Calculated properties

crystal; space group; case; functional; remark; result
V₂N; P-31m, #162; vacancy-mediated migration of Hf, substitutional on the V site, paired with a V vacancy, chemical potentials limited by the elemental phases or spontaneous vacancy formation, competing compounds neglected; DFT (r2SCAN); "this method missed its lab check; diffusion in real samples may be far faster"; "Ea for diffusion, equilibrium cv, V-rich 5.14 eV; Ea for diffusion, equilibrium cv, N-rich 3.50 eV"
Ti₃SiC₂; P6₃/mmc, #194; vacancy-mediated migration of Li, substituting for Si, as a complex with a vacant Si site; RPBE on r²SCAN geometries; "the same calculation in r2SCAN missed its lab check; diffusion in real samples may be far faster"; diffusion activation energy at the equilibrium vacancy concentration, bulk Si reference 2.82 eV
HfC; Fm-3m, #225; vacancy-mediated migration of Cr, Hf sublattice, paired with V_Hf, rich limits at the elemental references or the onset of spontaneous vacancy formation, other compounds not considered; RPBE on r²SCAN geometries; "the same calculation in r2SCAN missed its lab check; a lower path may be missing; diffusion in real samples may be far faster"; "Ea for diffusion, equilibrium cv, Hf-rich 11.12 eV; Ea for diffusion, equilibrium cv, C-rich 10.00 eV"
IrO₂; P4₂/mnm, #136; vacancy-mediated migration of Sn, Ir sublattice, paired with V_Ir, rich limits at the elemental references or the onset of spontaneous vacancy formation, other compounds not considered; RPBE on r²SCAN geometries; "the same calculation in r2SCAN missed its lab check; a structure wasn't relaxed in its final electronic state; diffusion in real samples may be far faster"; "Ea for diffusion, equilibrium cv, Ir-rich 6.28 eV; Ea for diffusion, equilibrium cv, O-rich 4.46 eV"